| crystal | system | theory | remark | result |
|---|---|---|---|---|
| H* on Co/Si-terminated CoSi₂(110) | H at 1.2 at./nm², strongest binding site | rev-vdW-DF2 | - | H height above the topmost atoms of the clean surface 0.98 Å; shortest H–Co distance 1.64 Å; shortest H–Si distance 1.68 Å; atoms-in-molecules (AIM) charge of hydrogen -0.45 e |
| subsurface interstitial H under the Rh(110) surface | 1.6 H atoms/nm², most stable site 2.15 to 4.3 Å deep | rev-vdW-DF2 | - | H height above the topmost atoms of the clean surface -3.88 Å; shortest H–Rh distance 1.92 Å; atoms-in-molecules (AIM) charge of hydrogen -0.06 e |
| the transition state for diffusion of H into the Co/Si-terminated CoSi(100) surface | 1.3 H atoms/nm², between its most stable site up to 2.15 Å deep and that 2.15 to 4.3 Å deep | rev-vdW-DF2 | - | H height above the topmost atoms of the clean surface -2.77 Å; shortest H–Co distance 1.53 Å; shortest H–Si distance 1.68 Å; atoms-in-molecules (AIM) charge of hydrogen -0.44 e |
| H_Sc in Al₃Sc(111) (Al/Sc-terminated, site depth 4.9 Å) | H sits at the side of the vacancy, whose formation is included | rev-vdW-DF2 | - | H height above the topmost atoms of the clean surface -3.43 Å; H off-centering distance 2.06 Å; shortest H–Al distance 1.86 Å; shortest H–Sc distance 2.02 Å; atoms-in-molecules (AIM) charge of hydrogen -0.99 e; maximum host-atom displacement 0.09 Å |
| H penetration TS at Mo₃Si(110) (Si-terminated) | 1.5 H atoms per nm², between the lowest-energy site up to 2.15 Å below the surface and the lowest-energy site 2.15–4.3 Å below it | rev-vdW-DF2 | - | H height above the topmost atoms of the clean surface -3.75 Å; shortest H–Si distance 1.73 Å; shortest H–Mo distance 1.77 Å; atoms-in-molecules (AIM) charge of hydrogen -0.55 e |
| H absorbed interstitially just under the Si-terminated (111) surface of TiSi₂ (C54) | axes a < b < c, the most weakly bound atom of an adsorbed layer of 10.3 H atoms/nm² (7 per cell), with the others left on the surface, most stable site up to 2.15 Å deep | rev-vdW-DF2 | the clean surface is partly reconstructed; the layer reconstructs the surface, and other reconstructions may be lower | H height above the topmost atoms of the clean surface -3.33 Å; shortest H–Si distance 1.79 Å; shortest H–Ti distance 1.81 Å; minimum separation between this H and the remaining H adatoms 4.03 Å; atoms-in-molecules (AIM) charge of hydrogen -0.61 e |
| atomic H on the Al-terminated RuAl(100) surface | the most weakly bound atom of an adsorbed layer of 9.8 H atoms/nm² (7 per cell), with the others left on the surface, most stable site | rev-vdW-DF2 | - | H height above the topmost atoms of the clean surface 0.51 Å; shortest H–Ru distance 1.68 Å; minimum separation between this H and the remaining H adatoms 2.49 Å; atoms-in-molecules (AIM) charge of hydrogen -0.38 e |
| H_Ni defect 4.0 Å beneath the Ni/Si-terminated (111) surface of NiSi | axes b < a < c, H sits at the side of the vacancy, whose formation is included | rev-vdW-DF2 | - | H height above the topmost atoms of the clean surface -3.90 Å; H off-centering distance 1.16 Å; shortest H–Ni distance 1.58 Å; shortest H–Si distance 1.73 Å; atoms-in-molecules (AIM) charge of hydrogen -0.39 e; maximum host-atom displacement 0.14 Å |